formula & space group & system & theory & theoretical bandgap energy [eV] \\
\hline
InPd$_{3}$ & Pm-3m, no. 221 & [110] axis strained uniaxially by -1.6% & HSE06 & 0.0 \\
Ni$_{4}$TaHfSi$_{4}$ & Cmmm, no. 65 & external pressure of 15 GPa & HSE06 & 0.0 \\